adsorbed SiH3(NiPr2) on a bare monoclinic HfO2 (-111) surface, molecularly adsorbed at 0.76 per nm² by r2SCAN+rVV10 (remark: at best metastable, as a reacted form is lower in r2SCAN+rVV10) => shortest adsorbate–surface N–Hf distance 2.49 Å, shortest adsorbate–surface H–Hf distance 2.17 Å, shortest adsorbate–surface Si–O distance 1.78 Å, largest Δr(Si–N) upon adsorption 0.149 Å, largest Δr(Si–H) upon adsorption 0.105 Å, largest Δr(C–N) upon adsorption 0.039 Å
CH3N(CH3)NH adsorbed on Hf/N-terminated HfN(100) by rev-vdW-DF2 (remark: the program warned about an electronic state) => shortest N-Hf distance (adsorbate N, surface Hf) 2.15 Å, internal C-N bond length of the adsorbate 1.48 Å, d_N–N of the adsorbed species 1.45 Å
Si-terminated HfSi(210) slab with SiH2N(CH3)2 adsorbed (bulk axes b < c < a) by rev-vdW-DF2 => shortest N-Hf distance (adsorbate N, surface Hf) 2.37 Å, shortest Si(adsorbate)–Si(surface) bond length 2.33 Å, shortest Si-Hf distance (adsorbate Si, surface Hf) 2.79 Å, shortest H-Hf distance (adsorbate H, surface Hf) 2.10 Å, largest C-N bond length inside the adsorbate 1.49 Å, internal N-Si bond length of the adsorbate 1.82 Å